* bare α-Al2O3(0001), ordered monolayer of the thiol C6H5F9S (R-SH → RS* + H*, R = 1H,1H,2H,2H-perfluorohexyl, H* on a surface anion), 2.56 molecules per nm², 1 per cell: r2SCAN+rVV10 on rev-vdW-DF2 geometries (remark: this kind of calculation missed its lab check; such changes were mostly too negative) change in work function on coating (the step in the vacuum level, with no band bending) 0.22 eV
* a 6-atom Bi cluster on bare monoclinic HfO2(-111), lowest form found, unreacted with the surface: r2SCAN+rVV10 (remark: this method missed its lab check) binding energy per atom against isolated adatoms (positive if bound) 1.28 eV, energy to detach one atom as an isolated adatom 1.66 eV, binding energy per atom against free atoms (positive if bound) 2.24 eV, energy to split into adsorbed clusters of 4 and 2 atoms 0.72 eV, energy to split into adsorbed clusters of 3 and 3 atoms 0.83 eV
* monoclinic (P21/c) ZrO2 with Er on 6.25% of the cation sites and compensating vacancies on 1.56% of the O sites, clamped to the polar phase's (001) plane at +2% biaxial strain, in its own lowest orientation, one quasi-random Zr30Er2O63 cell: r2SCAN+rVV10 mean Bader charge of Er 2.21 e, mean Bader charge of Zr 2.68 e, mean Bader charge of O -1.35 e
* α-cristobalite SiO2(101) surface with 4.9 single silanols/nm², etch step (*O)3SiF + CH3F(g) → (*O)2SiF2 + *OCH3 (CH3F breaking the Si-O back bond), 1.63 nm² cell: transition-state theory on RPBE//r2SCAN+rVV10 (remark: r2SCAN+rVV10 missed its lab check on barriers) log10 of the rate of crossing the barrier in s⁻¹ (from the gas at 1 Torr, per free site, 25 °C) -48.7, log10 of the rate of crossing the barrier in s⁻¹ (from the gas at 1 Torr, per free site, 250 °C) -26.9, log10 of the rate of crossing the barrier in s⁻¹ (from the gas at 1 Torr, per free site, 600 °C) -15.1
* t-phase Hf0.5Zr0.5O2 (P42/nmc) with 3.12% Ca (cation-site basis) and 1.56% compensating O vacancies (O-site basis), clamped to the polar phase's (001) plane at -2% biaxial strain, in its own lowest orientation, one quasi-random Zr16Hf15CaO63 cell: DFT-PBEsol (remark: not checked against measurements) shortest edge of the pseudocubic cell 4.938 Å, middle edge of the pseudocubic cell 5.140 Å, longest edge of the pseudocubic cell 5.186 Å
* isolated Cu adatom on Cu(111) with 0.25 ML of Ta substituted into the surface layer: RPBE (remark: not checked against measurements; the added element's arrangement is assumed) hopping diffusion barrier in the easiest direction 0.164 eV, barrier for exchange with a surface atom 0.340 eV
* wurtzite AlN with 16.7% Mg and 16.7% Ti on the cation sublattice, (0001) film at +3% biaxial strain, one quasi-random Al32Mg8Ti8N48 cell: r2SCAN+rVV10 effective coordination number of N 3.8, mean bond length of N 1.937 Å
* dissociation of SiOC(CH3)(CHC(CH3)(O))* into acac* and Si* on Ru(0001), acac: acetylacetonate: rev-vdW-DF2 O-Si distance in the transition state (breaking bond) 2.77 Å, magnitude of the transition state's imaginary frequency (rigid slab) 78 cm-1, net Bader charge on the adsorbate in the transition state -0.47 e, zero-point correction to the forward barrier -0.03 eV
* isolated neutral Na–Ni atom pair, lowest electronic state found, relative to the separate atoms: scalar-relativistic MP2 (remark: not checked against measurements) interaction energy (0.45 Å apart) 823.4 eV, interaction energy (0.5 Å apart) 599.9 eV, interaction energy (0.6 Å apart) 340.2 eV, interaction energy (0.7 Å apart) 206.5 eV, interaction energy (0.8 Å apart) 128.0 eV, interaction energy (0.9 Å apart) 78.32 eV
* aluminum arsenide (F-43m), vacancy-type Frank partial dislocation, Burgers vector 1/3⟨111⟩, line along ⟨110⟩, fault plane (111), lowest core structure found, dipole array with cores 17 Å apart: dielectric-dependent r2SCAN hybrid on r2SCAN geometries (remark: the same calculation in HSE06 missed its lab check) highest filled level above the bulk valence band (over both cores, with a bulk gap of 2.35 eV) 0.58 eV, lowest empty level above the bulk valence band (over both cores, with a bulk gap of 2.35 eV) 2.04 eV
* Cl⁻ formation from gaseous GaCl3(NH3) by electron-induced ion-pair dissociation, leaving GaCl2(NH3)⁺: CCSD(T)//ωB97X-D3(BJ) (remark: not checked against measurements) thermochemical threshold energy at 0 K 7.63 eV
* substitutional N at the O site in amorphous InGaZnO4 quenched at 270 K/ps, at an O site originally bonded to Ga at 1.88 Å, In at 2.08 Å, Zn at 2.28 Å, In at 2.36 Å, Fermi level at the conduction band minimum, against ½N2 and ½O2: DFT-HSE06 (remark: a learned potential made the glass; not checked against measurements, and a related check on crystals missed; one site in one model) formation energy (charge -1) 3.55 eV